Simulation summary

C15 Laves phase Rh2Ba
functional: DFT-PBEsol
theoretical E_gap: 0.00 eV
expt.: band gap = 0 eV (C15, a metal, no gap)

CaY2O3Te (P42/mnm)
functional: DFT (r2SCAN)
electron effective mass m*: 1.99 mₑ

BaGe4Si2 (Cmcm, no. 63)
functional: r²SCAN+rVV10
maximum Drude plasma frequency: 7.64 eV
ratio of the highest to the intermediate plasma energy ħω_p: 4.1

Al2Pt2NiCa (Cmmm, no. 65)
functional: DFT (r2SCAN)
net magnetic moment μ: 0.00 μB per atom

K2Ga2O(BO3)2 (P321)
functional: hybrid DFT (HSE06)
theoretical minimum direct band gap: 5.76 eV

IrCaGeSi2 (I4mm, no. 107)
functional: DFT (r2SCAN)
crystal density: 6.68 g/cc
E_coh: 5.12 eV atom⁻¹
DOS(EF): 0.35 per eV per atom

LaPSe (P21/m, no. 11)
functional: DFT (r2SCAN)
electron effective mass m*: 0.42 mₑ

PtBaNaH5 (Imm2, no. 44)
functional: DFT (r2SCAN)
remark: without LO-TO splitting
top zone-centre optical mode: 2065 1/cm